First-principles data

- FePd in R-3m, neutral Fe vacancy, 32-atom cell: PBE density of states within about 0.4 eV of the Fermi level 1.008 states/eV per atom, spin polarisation near the Fermi level -65.07 %, net spin moment of the cell 48.31 μB, largest spin moment on one atom 2.976 μB
- tetragonal PtPdSi in I-4m2, neutral antisite Si on the Pd sublattice, 24-atom cell: PBEsol density of states within about 0.4 eV of the Fermi level 0.424 states/eV per atom
- trigonal HfTa<sub>2</sub>C<sub>3</sub> in P-3m1, substitutional Ti impurity at the Hf site, 1 in 4: PBE density of states within about 0.4 eV of the Fermi level 0.301 states/eV per atom
- cubic ordered Cd<sub>0.5</sub>Zn<sub>0.5</sub> in Pm-3m: PBE density of states within about 0.4 eV of the Fermi level 0.343 states/eV per atom
- tetragonal LiSr<sub>4</sub>Mg in I422: r2SCAN density of states within about 0.4 eV of the Fermi level 1.058 states/eV per atom
- Mo5Ge3 in I4/mcm: LDA (VWN) density of states within about 0.4 eV of the Fermi level 0.686 states/eV per atom
- hexagonal Mo<sub>2</sub>CrN<sub>3</sub> in P-6m2, substitutional Sb impurity at the Mo site, 12.5% Sb: PBEsol density of states within about 0.4 eV of the Fermi level 0.645 states/eV per atom
- orthorhombic Mg<sub>2</sub>Cd<sub>2</sub>SeTe<sub>3</sub> in Pmmm, neutral antisite Se on the Te sublattice (next to 2 Cd and 4 Mg), 32-atom cell: r2SCAN density of states within about 0.4 eV of the Fermi level 0.094 states/eV per atom